* Sc3In3Al2N8 (space group P2/m, #10), uniaxially strained by -2% along [010]: PET-OMAD-S (machine-learned potential) E_strained − E_unstrained 4.663 meV atom⁻¹, uniaxial stress σ (positive in tension) -6.912 GPa
* Si3GeTe4I4 (space group P1, #1): r²SCAN+D3(BJ) effective mass of electrons 0.22 m₀
* Rb4I3BrF4 (space group Amm2, #38), ε = +1.5% along [001], all other strain components zero: HSE06 calculated band gap 2.6 eV
* NiGeN2 (space group P6_3/mmc, #194): GGA-PBEsol E_form 0.4 eV atom⁻¹
* CsK3Au2Bi2 (space group Pm): MACE-MPA-0 (machine-learned potential) (remark: doubtful: it relaxed to a cell whose proportions differ from the given one's by over 8%) lowest Γ-point phonon frequency excluding acoustic modes (imaginary reported as negative) 24.97 cm-1
* Zr2Pd3Ag (space group P4mm, #99): GGA-PBEsol B0 160 GPa
* HfTiSb (space group P4/nmm, #129): r²SCAN density of electronic states g(E) within roughly 0.2 eV on either side of the Fermi level 0.581 states/eV per atom, directionally averaged bare plasma frequency 3.679 eV, ħω_p,ab 4.146 eV, intraband plasma energy for polarisation parallel to the c axis 2.495 eV, orientationally averaged ρλ figure of merit 16.01 10⁻¹⁶ Ω m², ρλ perpendicular to the c-axis 12.85 10⁻¹⁶ Ω m²
* Pd2AuIn (space group P4/mmm, #123): LDA (VWN) density of electronic states g(E) within roughly 0.2 eV on either side of the Fermi level 0.173 states/eV per atom, avg. Fermi velocity vF 6.271 10⁵ m/s
* Zr4W (space group I4/m, #87): r²SCAN+rVV10 density of electronic states g(E) within roughly 0.2 eV on either side of the Fermi level 1.160 states/eV per atom
* Co5Al3 (space group Im-3m, #229): WC calculated band gap 0.0 eV
* ZrVSe3Te (space group P3m1, #156): mBEEF (remark: doubtful: it includes the strain energy of another functional's geometry) E_form -1.0 eV atom⁻¹
* BaFe2C2 (space group I4/mmm, #139), -1.5% (001) biaxial strain: HSE06 (remark: without LO-TO splitting) highest Γ-point phonon frequency 627 cm-1
* HfLi2 (space group P6/mmm): r²SCAN electrical resistivity at 300 K 33 μΩ·cm
* Ti2Si3C5 (space group R3m, #160): r²SCAN unit-cell edge length a 3.163 Å, lattice constant c 39.48 Å, ρ_calc 3.496 g/cc, ⟨dNN⟩ 1.926 Å
* alpha-Ge3N4, +1.2% (11-20) biaxial strain: PET-OMat-S (machine-learned potential) V/N 13 Å³/atom
* K2HgTe2 (space group I4/mmm, #139): GGA-PBEsol harmonic mean of the directional hole effective masses 0.739 m₀, median photon energy of the optical transitions 4.271 eV
* YAgS2 (space group C2, #5): GGA-PBEsol polycrystalline shear wave velocity 2.317 km s⁻¹, θD from the mean sound velocity 279.6 K
* LaBiAl2O6 (space group Imm2, #44): TASK effective mass of electrons 0.43 m₀
* Rb2KInI3Br (space group Pm, #6): GGA-PBEsol E_form -1.4 eV atom⁻¹
* AlB2-type ScB2 (space group P6/mmm): HSE06 density of electronic states g(E) within roughly 0.2 eV on either side of the Fermi level 0.220 states/eV per atom, avg. Fermi velocity vF 7.421 10⁵ m/s
* Sc6AlSnC2 (space group Fm-3m, #225): GGA-PBEsol V/N 18 Å³/atom
* BeZnSe2 (space group I-42d): HSE06 calculated band gap 3.6 eV
* CuTiP2 (space group P4/nmm, #129): r²SCAN V/N 14 Å³/atom
* K3AuSeS (space group R3c, #161): GGA-PBEsol lowest Γ-point phonon frequency excluding acoustic modes (imaginary reported as negative) 49.63 cm-1, average high-frequency dielectric constant 3.728, static refractive index n(0) averaged over directions 1.931, extraordinary minus ordinary refractive index 0.379